Calculated properties

Ge2Si [Imm2] was studied in optB88-vdW, where its calculated electronic band gap equals 0.4 eV.
SO3 [P2_1/c] was studied in rVV10, where its calculated electronic band gap equals 4.7 eV.
Cd4ZnS3Se2 [R3m] was studied in HSEsol, where its calculated electronic band gap equals 1.7 eV.
CdHgS2 [I-42d] (+1% biaxial strain parallel to (100)) was studied in RS-DDH, where its calculated electronic band gap equals 1.1 eV.
RuIr2 [Cmcm] was studied in HSE06, where its calculated electronic band gap equals 0.0 eV.
AgPt2Cu [Pmmm] was studied in LDA, where its calculated electronic band gap equals 0.0 eV.
Within PBEsol, ZrTi3O2S2 [P3m1] (in the unit cell of ZrTi3C2S2) is found to have a calculated electronic band gap of 0.0 eV.
Cu3Sn [I4/mmm] (in the unit cell of Cu3Ge) was studied in LDA, where its calculated electronic band gap equals 0.0 eV. As measured, unstrained Cu3Sn (phase not stated) has a band gap of 0 eV (a metal, no gap).